| crystal | symmetry | case | functional | remark | result |
|---|---|---|---|---|---|
| zinc-blende GeSi | F-43m | Pb on Si's site, ordered model, neutral, 1e20 defects/cm³ | r2SCAN + T-matrix and Boltzmann transport | this method missed its lab check; the real, disordered material conducts heat much less well | thermal conductivity (lattice part, 200 K) 50.9 W/m·K; thermal conductivity (lattice part, 400 K) 32.9 W/m·K; thermal conductivity (lattice part, 600 K) 25.6 W/m·K |
| reaction Ru(dmbd)(CO)3(g) + 6 HCOOH(g) → Ru(s) + 15 CO(g) + 11 H2(g) | - | dmbd: 2,3-dimethylbutadiene | ωB97M(2) with measured sublimation enthalpies | the same calculation in ωB97M-V missed its lab check | enthalpy of reaction at 298 K 11.82 eV |
| antiparallel-stacked SnSe2 bilayer (interlayer sliding, AbC AcB → AbC BaC) | - | ε_biaxial = -2%, registry given bottom first, anions in caps | DFT (LDA) | not checked against measurements | single-layer 2D elastic constant C11 78.7 N/m; single-layer 2D elastic constant C12 22.5 N/m |
| gaseous CFCl3⁻ | - | doublet, much stretched, anion of: trichlorofluoromethane | ωB97X-D3(BJ) | - | internuclear separation R(C–F) 1.343 Å; shortest d(C–Cl) 1.768 Å |